DFT results

Cl substituting for Al at the coincidence interface of RhAl(110) with O-terminated α-quartz SiO2(0001), most stable site, one solute atom per 1.25 nm², matched at 10:6 surface cells, rotated by 0°, SiO2 strained by 0.9% and -1.1%; r²SCAN (remark: an idealized interface, with no sites tried inside the SiO2; the partner has distorted; a lower structure may exist; a lower, rearranged form isn't counted); distance from the Cl solute to the nearest Rh atom 2.35 angstrom; distance from the Cl solute to the nearest Al atom 2.49 angstrom; distance from the Cl solute to the nearest O atom 2.84 angstrom; distance from the Cl solute to the nearest Si atom 3.21 angstrom; Q_Bader(Cl solute) -0.53 e; Voronoi volume VV of solute Cl 19.2 Å³
Cl-segregated Rh(111)/wz-AlN(000-1) coincidence interface, N-terminated, energetically preferred site, 0.75 nm² of interface per solute atom, 4:3 surface cells matched at 30°, mismatch strain of -0.1% and -0.1% taken up by AlN; r²SCAN (remark: an idealized interface, with no sites tried inside the AlN); distance from the Cl solute to the nearest Rh atom 2.48 angstrom; distance from the Cl solute to the nearest N atom 3.02 angstrom; Q_Bader(Cl solute) -0.39 e; Voronoi volume VV of solute Cl 14.1 Å³
Cl at the Rh/TaN coincidence phase boundary, (111) plane of Rh against the N-terminated (0001) plane of WC-type TaN, energetically preferred site, 1.00 nm² of interface per solute atom, 16:13 surface cells matched at 13.9°, mismatch strain of 1.5% and 1.5% taken up by TaN; r²SCAN (remark: an idealized interface, with no sites tried inside the TaN); distance from the Cl solute to the nearest Rh atom 2.35 angstrom; distance from the Cl solute to the nearest N atom 2.80 angstrom; Q_Bader(Cl solute) -0.39 e; Voronoi volume VV of solute Cl 13.8 Å³